DFT results

* substitutional Cl at the O site in amorphous InGaZnO4, O site with d(O–Zn) = 1.91 Å and d(O–In) = 2.16, 2.16, 2.29 Å in the defect-free cell: DD-PBE0 (remark: a learned potential made the glass; not checked against measurements; one site in one model) (1+/1-) CTL below the CBM -0.50 eV